DFT results

According to r²SCAN+rVV10, a Si atom (bonded to 3 Cl and Si) of intact adsorbed Si2Cl6 on hydroxylated α-Al2O3(0001) surface with 15.3 bridging OH groups per nm² (at a coverage of 0.73/nm²) (remark: partly dissociated, with a bond stretched by over 18%; a bond of the surface opens) has a min. Si-Cl bond distance of 2.03 Å, a largest bond length d(Si–Cl) of 2.07 Å, an internuclear distance of the silicon-silicon bond of 2.36 Å and a z − z(top heavy atom of the adsorbate-free surface) of 3.4 Å.